Simulation summary

Q: What does transition-state theory on rev-vdW-DF2 give for a Ni monomer on bare RuO2(110) (remark: the same calculation in r2SCAN+rVV10 missed its lab check on barriers)?
A: The rate constant k_hop(25 °C) per path, second easiest direction is 1.6e-11 s⁻¹, the rate constant k_hop(100 °C) per path, second easiest direction is 1.1e-06 s⁻¹, the rate constant k_hop(250 °C) per path, second easiest direction is 0.38 s⁻¹ and the rate constant k_hop(400 °C) per path, second easiest direction is 450 s⁻¹.

Q: What does transition-state theory on HSE06//r²SCAN+rVV10 with r²SCAN+rVV10's prefactor give for an Y monomer on bare GaN(10-10) (remark: the same calculation in r2SCAN+rVV10 missed its lab check on barriers; the adatom is metastable, as it's lower once it enters or rearranges the surface)?
A: The rate constant k_hop(25 °C) per path, second easiest direction is 5.4e-38 s⁻¹, the rate constant k_hop(100 °C) per path, second easiest direction is 6.4e-28 s⁻¹, the rate constant k_hop(250 °C) per path, second easiest direction is 2e-16 s⁻¹ and the rate constant k_hop(400 °C) per path, second easiest direction is 4.6e-10 s⁻¹.

Task: estimate the transition-state theory on RPBE with r²SCAN+rVV10's prefactor result for one adsorbed Zn atom on an Mo(211) substrate (remark: the same calculation in r2SCAN+rVV10 missed its lab check on barriers).
Answer: rate constant k_hop(25 °C) per path, second easiest direction 0.22 s⁻¹, rate constant k_hop(100 °C) per path, second easiest direction 110 s⁻¹, rate constant k_hop(250 °C) per path, second easiest direction 130000 s⁻¹ and rate constant k_hop(400 °C) per path, second easiest direction 6.3e+06 s⁻¹

Q: What does transition-state theory on PBEsol with r²SCAN+rVV10's prefactor give for one adsorbed Pt atom on an W(100) substrate (remark: the same calculation in r2SCAN+rVV10 missed its lab check on barriers)?
A: The rate constant k_hop(25 °C) per path, second easiest direction is 1.6e-06 s⁻¹, the rate constant k_hop(100 °C) per path, second easiest direction is 0.0067 s⁻¹, the rate constant k_hop(250 °C) per path, second easiest direction is 88 s⁻¹ and the rate constant k_hop(400 °C) per path, second easiest direction is 17000 s⁻¹.

Task: estimate the transition-state theory on r²SCAN+rVV10 result for a Mg monomer on bare InAs(110) (remark: this method missed its lab check on barriers; the adatom is metastable, as it's lower once it enters or rearranges the surface).
Answer: rate constant k_hop(25 °C) per path, second easiest direction 6e-08 s⁻¹, rate constant k_hop(100 °C) per path, second easiest direction 0.00067 s⁻¹, rate constant k_hop(250 °C) per path, second easiest direction 28 s⁻¹ and rate constant k_hop(400 °C) per path, second easiest direction 10000 s⁻¹

Q: What does transition-state theory on r²SCAN+rVV10 with PBEsol's prefactor give for one adsorbed Si atom on an Ir(110) substrate (remark: this method missed its lab check on barriers; the program warned about an electronic state; the slab's magnetism may be an artefact)?
A: The rate constant k_hop(25 °C) per path, second easiest direction is 3.3e-07 s⁻¹, the rate constant k_hop(100 °C) per path, second easiest direction is 0.0021 s⁻¹, the rate constant k_hop(250 °C) per path, second easiest direction is 45 s⁻¹ and the rate constant k_hop(400 °C) per path, second easiest direction is 11000 s⁻¹.

Q: What does transition-state theory on rev-vdW-DF2 with r²SCAN+rVV10's prefactor give for a single Mg adatom on bare NiSi(010), in the setting Pnma, whose b is the shortest axis (remark: the same calculation in r2SCAN+rVV10 missed its lab check on barriers; probably depends on the cell's size; the thin slab distorts; the surface is metastable, as it has a lower form)?
A: The rate constant k_hop(25 °C) per path, second easiest direction is 0.0086 s⁻¹, the rate constant k_hop(100 °C) per path, second easiest direction is 8.4 s⁻¹, the rate constant k_hop(250 °C) per path, second easiest direction is 21000 s⁻¹ and the rate constant k_hop(400 °C) per path, second easiest direction is 1.7e+06 s⁻¹.

Task: estimate the transition-state theory on RPBE with PBEsol's prefactor result for one adsorbed Bi atom on an Rh(110) substrate (remark: the same calculation in r2SCAN+rVV10 missed its lab check on barriers).
Answer: rate constant k_hop(25 °C) per path, second easiest direction 4.6e-08 s⁻¹, rate constant k_hop(100 °C) per path, second easiest direction 0.00038 s⁻¹, rate constant k_hop(250 °C) per path, second easiest direction 11 s⁻¹ and rate constant k_hop(400 °C) per path, second easiest direction 3200 s⁻¹